1. CdTe in F-43m, No. 216, non-dissociated 60° dislocation, 1/2⟨110⟩(111) slip system, line along ⟨110⟩, most stable core structure found, dipole array with a core–core distance of 22 Å: r²SCAN (remark: not checked against measurements) minimum bond angle at the Cd core 58 °, maximum bond angle at the Cd core 153 °, minimum Voronoi atomic volume deviation from the bulk value in the Cd dislocation core -14.5 %, max. ΔV/V_bulk of the atomic Voronoi cells at the Cd core 14.6 %
2. InN in P6_3mc, No. 186, perfect a-type screw dislocation in the basal plane, Burgers vector 1/3⟨11-20⟩, line along ⟨11-20⟩, core structure: shuffle set, in the middle of a six-membered ring, dipole array with cores 17 Å apart: r²SCAN (remark: not checked against measurements; the cell has little or no gap, so it may not be converged) min. core bond angle 90 °, maximum bond angle at the dislocation core 132 °
3. InP in F-43m, perfect 60° dislocation, Burgers vector 1/2⟨110⟩, line along ⟨110⟩, glide plane (111), core structure: glide set, with a 5/7 ring and a single period, dipole array with cores 20 Å apart: r²SCAN (remark: not checked against measurements) minimum bond angle at the In core 92 °, maximum bond angle at the In core 144 °, minimum Voronoi atomic volume deviation from the bulk value in the In dislocation core -5.5 %, max. ΔV/V_bulk of the atomic Voronoi cells at the In core 22.7 %
4. Ge in Fd-3m, perfect screw dislocation, Burgers vector 1/2⟨110⟩, line along ⟨110⟩, lowest core structure found, dipole array with cores 20 Å apart: r²SCAN (remark: not checked against measurements; the cell has little or no gap, so it may not be converged) min. core bond angle 88 °, maximum bond angle at the dislocation core 127 °